First-principles data

Ge1 Pt8 Sr2 in Amm2, orthorhombic was studied in DFT-r2SCAN, where its elastic stiffness C44 equals 53.0 GPa, its elastic stiffness C55 equals 67.2 GPa and its elastic stiffness C66 equals 55.4 GPa.
Within DFT-r2SCAN, La4NiRh in P21/m is found to have an elastic stiffness C11 of 57.4 GPa, an elastic stiffness C12 of 21.5 GPa, an elastic stiffness C13 of 36.4 GPa, an elastic stiffness C22 of 52.7 GPa, an elastic stiffness C23 of 24.6 GPa and an elastic stiffness C33 of 89.9 GPa.
Al7 La3 Pd4 in C2/m, monoclinic was studied in DFT-r2SCAN, where its elastic stiffness C11 equals 151 GPa, its elastic stiffness C12 equals 69.0 GPa, its elastic stiffness C13 equals 58.1 GPa, its elastic stiffness C22 equals 156 GPa, its elastic stiffness C23 equals 77.9 GPa and its elastic stiffness C33 equals 136 GPa.
Within DFT-r2SCAN, Ba3 Mg7 Zn2 in R-3m, rhombohedral is found to have an elastic stiffness C11 of 41.5 GPa, an elastic stiffness C12 of 12.1 GPa, an elastic stiffness C13 of 26.5 GPa, an elastic stiffness C33 of 30.4 GPa, an elastic stiffness C44 of 16.6 GPa and an elastic stiffness C14 of 1.0 GPa.